Simulation summary

Co (P6₃/mmc, No. 194), (0001) cleavage through a layer of substitutional Ge on Co sites, 4.78 Ge atoms/nm² (1 per 4 primitive surface cells), charge-neutral supercell, cleaved between atomic layers 1.98 Å apart; r²SCAN+rVV10 on rescaled PBEsol geometries (remark: the same calculation in PBEsol missed its lab check); segregation energy per Ge atom from the bulk to the relaxed fracture surface (negative for an embrittler): -1.18 eV; relative shift of the relaxed separation work from the pure-crystal value: -17.6 %